Calculated properties

| compound | space group | system | method | remark | result |
|---|---|---|---|---|---|
| Rh₇Ge | Pmm2 | - | r2SCAN | - | formation energy -0.08 eV per atom |
| Ca₂N₂Br | C2/c | keeping the Ca₂N₂I lattice | HSE06 | - | density of states within about 0.2 eV of the Fermi level 0.137 states/eV per atom |
| In₄GeSb₂Se | I-42m | - | PBEsol | - | formation energy -0.12 eV per atom |
| CsMg₂Cd₂As₃ | P4mm | - | DD-RSH-CAM | - | calculated smallest direct gap 1.681 eV |
| ZrRh₆Al | P4/mmm | - | PBEsol | - | formation energy -0.58 eV per atom |
| Mn₂Fe₃Pd₂ | I4mm | keeping the Mn₂Fe₃Ni₂ lattice | PBEsol | - | calculated band gap 0.00 eV |
| Al2Si2P3Br3 | - | sheet | N12-SX | doubtful | electron affinity 3.14 eV |
| SrInAlF₆ | P312 | keeping the CaInAlF₆ lattice | HSE06 | - | calculated band gap 4.84 eV |